DFT results

Within HSE06, Ag2BaSe2 [C2/c, #15] is found to have a calculated smallest direct band-gap energy Eg,dir of 2.01 eV and a calculated fundamental gap including spin–orbit effects of 1.93 eV.
C4H18CaCl2O8 [C2/c, #15] was studied in HSE06, where its calculated smallest direct band-gap energy Eg,dir equals 6.96 eV and its calculated fundamental gap including spin–orbit effects equals 6.92 eV.